Compound	System	Functional	Remark	Result
amorphous SiO2 surface with 4.1 OH nm⁻²	etch step (*O)2Si(OH)2 + HF(g) + NH3(g) → (*O)2SiF(OH) + H2O(g) + NH3(g) (HF replacing OH, with NH3 as the proton's relay), at one SiO₄ unit with initial-state Si–O distances of 1.60, 1.63, 1.64 and 1.64 Å, lateral cell area 1.45 nm²	r2SCAN+rVV10	one patch of a glass that a learned potential made; one site of one small amorphous model; the surface is metastable, as it has a lower form	bond distance of the new Si–F bond in the final state 1.58 Å
H-terminated Si(100)-(2×1), one H per dimer atom	etch step (*Si)2Si(OH)2 + HF(g) → (*Si)SiF(OH)2 + *SiH (HF breaking the Si-Si back bond; once the site has reacted with 1 H2O), simulation cell with a 1.18 nm² cross-section parallel to the surface	r2SCAN+rVV10	-	bond distance of the new Si–F bond in the final state 1.61 Å; bond distance of the new Si–H bond in the final state 1.49 Å